crystal; symmetry; case; functional; remark; result
orthorhombic ZrAg2SeTe2; #36; -; DFT (r2SCAN); without LO-TO splitting; highest-frequency Γ mode without LO–TO splitting 267 cm-1
rhombohedral Al2Ga2BP5; #160; -; DFT (LDA); -; cell volume per atom 18.2 Å³ per atom
orthorhombic La2Si; #63; -; DFT (LDA); -; D(E) averaged from about 0.2 eV below to about 0.2 eV above EF 1.064 states/eV per atom
hexagonal vanadium monophosphide; #187; -; rMS-RPBEl; doubtful: the average over energy may be far from the value at the Fermi level itself, and can even change the other way; D(E) averaged from about 0.4 eV below to about 0.4 eV above EF 0.434 states/eV per atom
hexagonal Zn5Rb; #191; -; PET-MAD-S 1.6 (machine-learned potential); -; cell volume per atom 19.8 Å³ per atom
cubic Ca3SbBr3; #221; -; DFT (PBEsol); -; cell volume per atom 31.3 Å³ per atom
orthorhombic GaTa3C; #63; -; vdW-DF; -; D(E) averaged from about 0.2 eV below to about 0.2 eV above EF 0.382 states/eV per atom
tetragonal GaIn4As4Sb; #119; -; r2SCAN+D3(BJ)-ATM; -; theoretical bandgap 0.00 eV
monoclinic YLuO3; #11; -; DFT (r2SCAN); -; cell volume per atom 16.1 Å³ per atom
Na2ThBr6; P-31m; -; r2SCAN+D3(BJ); -; hole effective mass mh* harmonically averaged over directions 1.347 m₀
KCuC2; P4/mmm; -; vdW-DF3-opt2; -; theoretical smallest direct gap 1.754 eV
tetragonal NbTa2TiC4; #123; -; DFT (PBEsol); -; theoretical bandgap 0.00 eV
Ti3Cu4Sn2; P-62m; -; DFT (LDA); -; cell volume per atom 15.2 Å³ per atom
Rh3Cu2In; P4/mmm; -; HSE12s; -; total magnetic moment per atom 0.19 Bohr magnetons per atom
monoclinic AlGa3N3Sb; #8; -2.4% biaxial strain in the (001) plane; r2SCAN+D4; -; theoretical bandgap 0.00 eV
tetragonal Al2VTa; #123; -; hybrid DFT (HSE06); -; "D(E) averaged from about 0.2 eV below to about 0.2 eV above EF 0.352 states/eV per atom; Fermi velocity averaged over the Fermi surface 4.434 10⁵ m/s"